r2SCAN+rVV10 gives the reaction SiH2CH3* + H* → SiH2* + CH4(g) (elimination from an adsorbed fragment; the group's CH3 leaves with the other site's H) at the two atoms of one dimer (Si-SiH2CH3 and Si-H) on 2×1-reconstructed Si(001), otherwise H-terminated (A = 2.36 nm² per surface cell) (remark: the path's product lies well above the lowest) a difference in zero-point energy between the separated products and the reactant state (products minus reactant) of -0.02 eV. r2SCAN+rVV10 predicts that the reaction GaCH3* → Ga* + CH3* (decomposition of an adsorbed fragment; the group's CH3 moves to a surface Ge atom that is two bonds from its site) bridging the two atoms of one dimer (Ge and Ge) on otherwise clean Si(001)-2×1, with its top layer of Ge (2.36 nm² cell) (remark: the initial surface has a lower form; the surface rearranged as it relaxed) has a zero-point energy correction to the reaction energy of 0.03 eV.